DFT results

Ba₆Re₂N₆O (R3̄) by BLYP -> density of states N(E) averaged over approximately EF ± 0.4 eV 0.564 states/eV per atom, largest atomic spin magnetic moment 0.000 Bohr magnetons